First-principles data

CaPtGaSn (Cmc21); r2SCAN; imaginary dielectric function ε2 (interband only) at 3 eV 12; imaginary dielectric function ε2 (interband only) at 5 eV 7.8
orthorhombic Al2ZnIr2NiTi3 (#38); r2SCAN; imaginary dielectric function ε2 (interband only) at 0.5 eV 27; imaginary dielectric function ε2 (interband only) at 0.75 eV 23; imaginary dielectric function ε2 (interband only) at 1 eV 32; imaginary dielectric function ε2 (interband only) at 1.25 eV 39; imaginary dielectric function ε2 (interband only) at 1.5 eV 33; imaginary dielectric function ε2 (interband only) at 2 eV 27
cubic SrAg4Bi intermetallic (#216); r2SCAN; imaginary dielectric function ε2 (interband only) at 0.5 eV 0.00; imaginary dielectric function ε2 (interband only) at 0.75 eV 0.41; imaginary dielectric function ε2 (interband only) at 1 eV 13; imaginary dielectric function ε2 (interband only) at 1.25 eV 40; imaginary dielectric function ε2 (interband only) at 1.5 eV 38; imaginary dielectric function ε2 (interband only) at 2 eV 23
monoclinic MgZn3Ga intermetallic (#11); r2SCAN; imaginary dielectric function ε2 (interband only) at 3 eV 13; imaginary dielectric function ε2 (interband only) at 5 eV 2.4
tetragonal Ba2Ag4GeBi3 (#115); r²SCAN+rVV10; imaginary dielectric function ε2 (interband only) at 0.5 eV 52; imaginary dielectric function ε2 (interband only) at 0.75 eV 25; imaginary dielectric function ε2 (interband only) at 1 eV 17; imaginary dielectric function ε2 (interband only) at 1.25 eV 12; imaginary dielectric function ε2 (interband only) at 1.5 eV 7.0; imaginary dielectric function ε2 (interband only) at 2 eV 11
orthorhombic Y2ScAg intermetallic (#44); r2SCAN; imaginary dielectric function ε2 (interband only) at 3 eV 8.1; imaginary dielectric function ε2 (interband only) at 5 eV 4.4
Ti6NiP2 (P-62m); r2SCAN; imaginary dielectric function ε2 (interband only) at 3 eV 15; imaginary dielectric function ε2 (interband only) at 5 eV 7.3
monoclinic Mg4Pd3Au2 intermetallic (#12); r2SCAN; imaginary dielectric function ε2 (interband only) at 3 eV 8.0; imaginary dielectric function ε2 (interband only) at 5 eV 4.1
triclinic Ba2Sn3Bi4 intermetallic (#2); r²SCAN+rVV10; imaginary dielectric function ε2 (interband only) at 3 eV 12; imaginary dielectric function ε2 (interband only) at 5 eV 5.4
hexagonal SrCo3Ge2 (strontium cobalt germanide) (#194); r2SCAN; imaginary dielectric function ε2 (interband only) at 3 eV 9.5; imaginary dielectric function ε2 (interband only) at 5 eV 6.5
rhombohedral Zr3Ni8Cu intermetallic (#160); r2SCAN; imaginary dielectric function ε2 (interband only) at 3 eV 15; imaginary dielectric function ε2 (interband only) at 5 eV 9.3
rhombohedral Sr2Ca2Ag15 intermetallic (#166); r2SCAN; imaginary dielectric function ε2 (interband only) at 0.5 eV 90; imaginary dielectric function ε2 (interband only) at 0.75 eV 51; imaginary dielectric function ε2 (interband only) at 1 eV 29; imaginary dielectric function ε2 (interband only) at 1.25 eV 19; imaginary dielectric function ε2 (interband only) at 1.5 eV 12; imaginary dielectric function ε2 (interband only) at 2 eV 5.8